Simulation summary

DD-r²SCANH with spin-orbit coupling run on 2H-SZn finished: theoretical band gap = 4.00 eV; vs experiment: band gap 3.91 eV (2H, 2 K, gap at Gamma)
DFT (r2SCAN) run on Ga4O9Sb2 (Pbam, #55) finished: volume = 12.8 Å³/atom
DFT (r2SCAN) run on MgTi2N3 (C2/m) finished: adsorption energy of H by r2SCAN = 0.12 eV
r²SCAN+rVV10 run on Mg3O8V2 (Cmce, #64), neutral O vacancy, oxygen-rich environment finished: defect formation energy = 5.65 eV
r²SCAN+U run on BFe2O6Rh (Pnma, #62) finished: density = 5.49 g/cm³, energy above competing phases = 47 meV/atom
r²SCAN+rVV10 run on As2Bi4Se3 (P-3m1, #164) finished: density = 8.04 g/cm³, energy above competing phases = 29 meV/atom, cohesive energy = 2.93 eV/atom
r²SCAN+rVV10 run on HfNa2O3 (R-3, #148) finished: density = 6.12 g/cm³, cohesive energy = 5.72 eV/atom
DFT (r2SCAN) run on MnPSc (P4/nmm, #129) finished: energy of the cheapest swap of two unlike atoms = 1.73 eV
DFT (r2SCAN) run on C2NSm2Ta (P-3m1, #164) finished: volume = 14.5 Å³/atom
DFT (r2SCAN) run on V2W3Hg (P4/nmm) finished: bulk modulus = 175 GPa
r²SCAN+rVV10 run on O9Sb8 (R3m, #160) finished: volume = 20.1 Å³/atom
r²SCAN+rVV10 run on CsY36N36 (P4/mmm) finished: mean surface energy of the equilibrium shape = 0.33 J/m², share of the equilibrium shape on its main form of face = 81 %, flatness of the equilibrium shape = 8.59, elongation of the equilibrium shape = 1, sphericity of the equilibrium shape = 0.47
DFT (r2SCAN) run on CuF3MgP2Sr3 (P-3m1, #164) finished: energy of formation = -2.46 eV/atom
r²SCAN+U run on Fe6O32Ti6Zn11 (R-3m, #166) finished: shear modulus = 66 GPa, Young's modulus = 175 GPa
DFT (r2SCAN) run on Gd2O7Zr2(112) surface (Amm2, #38) finished: surface energy = 1.25 J/m2
DD-RSH-CAM with spin-orbit coupling run on AlTe (P63/mmc) finished: theoretical band gap = 1.23 eV
DFT (r2SCAN) run on LiN4Si6(01-2) surface (P1, #1) (remark: may be polar) finished: surface energy = 1.76 J/m2
DFT (r2SCAN) run on AgBa4O12Ta3 (R-3, #148) finished: density = 7.87 g/cm³, energy above competing phases = 22 meV/atom, cohesive energy = 6.50 eV/atom
DFT (r2SCAN) run on LiAuAl2 (Fm-3m) finished: shear modulus = 30 GPa, Young's modulus = 82 GPa
r²SCAN+rVV10 run on ordered WTe1.5Se0.5 (P3m1, #156) finished: volume = 24.3 Å³/atom
DFT (r2SCAN) run on As4Ge5 (Pnma, #62) finished: density = 3.22 g/cm³, energy above competing phases = 20 meV/atom, cohesive energy = 3.47 eV/atom
DFT (r2SCAN) run on alpha-N4Si3, He interstitial finished: binding energy of one added He atom = -0.38 eV, volume that one added He atom takes up = 0.9 Å³, change of the cell's net moment with one He atom added = 0.00 μB
DFT (r2SCAN) run on MgAgAs-type HoPdSb finished: volume = 23.3 Å³/atom
DFT (r2SCAN) run on Pd16Si7Ti6 (Fm-3m, #225) finished: theoretical band gap = 0.00 eV
r²SCAN+rVV10 run on Ba2Bi3La2 (P213, #198) finished: net moment = 0.13 μB/atom
r²SCAN+U+rVV10 run on AgNaNi2O8V2 (P-1, #2) finished: density = 4.27 g/cm³, energy above competing phases = 28 meV/atom
r²SCAN+rVV10 run on Cd31CmAsTe24S7 (Cm) finished: energy of formation = -0.57 eV/atom
r²SCAN+U run on FeMnO6Ti2 (P1, #1) finished: energy of formation = -2.72 eV/atom
DFT (r2SCAN) run on Mg5Cr7O16 (C2221) finished: volume = 10.3 Å³/atom
optB86b-vdW run on BiO(NO3) (P21/m) finished: energy of formation = -0.80 eV/atom
DFT (r2SCAN) run on AgAlBiY5 (Fmmm, #69) finished: density = 5.92 g/cm³, energy above competing phases = 14 meV/atom, cohesive energy = 4.17 eV/atom, states at Fermi level = 0.73 per eV per atom
DFT (r2SCAN) run on KPt4 (R-3m, #166) finished: volume = 18.8 Å³/atom